Calculated properties

When AlMe3 adsorbed on α-quartz SiO2(0001) with 9.7 F per nm² (coverage 0.70 × 10¹⁴ cm⁻², molecular state) is calculated with r2SCAN+rVV10 (remark: not checked against measurements; at best metastable, as a reacted form is lower in r2SCAN+rVV10), the adsorption energy (against half a free Al2Me6 molecule) is 0.10 eV.